According to transition-state theory on optB88-vdW//r2SCAN+rVV10 (no better than guessing on published processes), the initial uptake of MoOF4 after the inhibitor (dimethylamino)trimethylsilane (100 Pa; a full layer wherever it stays) on clean TiN(100) versus amorphous SiO<sub>2</sub> with a surface OH density of 4.1 per nm² (precursor partial pressure 10 Pa) (remark: r2SCAN+rVV10 missed its lab check on sticking probabilities; first steps on ideal surfaces, not a film's selectivity; one patch of a glass that a learned potential made; the slab has a lower form; this approach missed its lab check on selectivity) has a log10 of the uptake rate on TiN(100) over that on SiO2 (250 °C) of 11.5.